DFT-r2SCAN predicts that ZrNiH₃ (Cmcm, orthorhombic) has a magnetic moment of 0.00 μB per atom.

r2SCAN+rVV10 predicts that CsPdF₆ (R-3, rhombohedral) has a magnetic moment of 0.12 μB per atom.

r2SCAN+rVV10 gives NaBS₂O₈ (P2/c, monoclinic) a magnetic moment of 0.00 μB per atom.

DFT-HSE06 gives Sr₂ZnO₂Cl₂ (I4/mmm, tetragonal) a magnetic moment of 0.00 μB per atom.

r2SCAN+U gives K₃Ti₂F₉ (C2, monoclinic) (remark: the magnetic order is undecided) a magnetic moment of 0.14 μB per atom.

DFT-PBE gives MgScO(BO3) (C2/m) a magnetic moment of 0.00 μB per atom.

r2SCAN+rVV10 gives PbThCl₈ (Cm, monoclinic) a magnetic moment of 0.00 μB per atom.

r2SCAN+rVV10 gives LiTaMoO₆ (P2₁2₁2, orthorhombic) a magnetic moment of 0.00 μB per atom.